{"formula": "amorphous SiO2 surface with an OH density of 4.1 nm⁻²", "case": "reaction O-H* + SiH3Me → O-SiH2Me* + H2 (SiH3Me = methylsilane), in-plane cell area 1.45 nm²", "xc": "optB88-vdW//r2SCAN+rVV10", "remark": "not checked against measurements; one patch of a glass that a learned potential made; the slab has a lower form", "ΔEr for forming the adsorbed products from the non-interacting reactants [eV]": -1.34, "reaction energy from the separated reactants to the separated products [eV]": -1.28, "byproduct desorption energy, E_des [eV]": 0.07}
{"formula": "amorphous HfO2 surface with an OH density of 6.7 nm⁻²", "case": "reaction [CH3S]* + HfCp(NMe2)3 → NMe2* + [CH3S]Hf(C5H5)(NMe2)2 (HfCp(NMe2)3 = (cyclopentadienyl)tris(dimethylamido)hafnium) at a full inhibitor layer of methanethiol (bound by MeSH + OH* → CH3S* + H2O; 3.3 per nm²), in-plane cell area 1.19 nm²", "xc": "HSE06-D3(BJ)//r2SCAN+rVV10", "remark": "not checked against measurements; one patch of a glass that a learned potential made", "ΔEr for forming the adsorbed products from the non-interacting reactants [eV]": -1.13, "reaction energy from the separated reactants to the separated products [eV]": -0.06}
{"formula": "the reaction CH3CH2OH* + Cl* → CH3CH2O* + HCl* on Rh(111) precovered with 6.0 Cl per nm²", "case": "1.01 nm² cell", "xc": "optB88-vdW//rev-vdW-DF2", "remark": "not checked against measurements", "reaction energy at infinite separation of the adsorbed species [eV]": 0.98}
{"formula": "reaction H2* + O* → OH* + H* on Mo/Si-terminated tetragonal MoSi2(110)", "xc": "optB88-vdW//rev-vdW-DF2", "remark": "not checked against measurements", "reaction energy at infinite separation of the adsorbed species [eV]": 0.52}
{"formula": "splitting of surface-bound SiClOC(CH3)(CHC(CH3)(O)) into surface-bound acac and SiCl fragments on the CoSi2(111) slab terminated by silicon", "case": "acac: acetylacetonate", "xc": "optB88-vdW//rev-vdW-DF2", "remark": "not checked against measurements", "reaction energy at infinite separation of the adsorbed species [eV]": 0.50}
{"formula": "Mo(110) (clean surface)", "case": "reaction [C6H17N2Si]* + Mo(PhEt)2 → [C6H17N2Si]Mo(PhEt)* + PhEt (Mo(PhEt)2 = bis(ethylbenzene)molybdenum) at a full inhibitor layer of bis(dimethylamino)dimethylsilane (bound by SiMe2(NMe2)2 → SiC6H17N2* + ½ H2; 2.0 per nm²), in-plane cell area 1.54 nm²", "xc": "rev-vdW-DF2//r2SCAN+rVV10", "remark": "not checked against measurements; a structure isn't fully relaxed", "reaction energy from the separated reactants to the separated products [eV]": 2.40}
{"formula": "reaction cyclo[C(C)CCHCHCH]* → CCHCHCHCC* on Al/Ni-terminated NiAl(110)", "xc": "optB88-vdW//rev-vdW-DF2", "remark": "not checked against measurements", "reaction energy at infinite separation of the adsorbed species [eV]": 0.10}
{"formula": "hydroxylated α-Al2O3(0001), with 15.3 bridging OH per nm²", "case": "etch step *Al + *OH + HBr(g) → *Al-Br + H2O(g) (HBr turning OH into H2O), 1.37 nm² cell", "xc": "RPBE//r2SCAN+rVV10", "remark": "not checked against measurements", "reaction energy from the separated reactants to the separated products [eV]": 0.25, "best-site net reaction energy including product desorption, relative to the separated reactants [eV]": 0.26}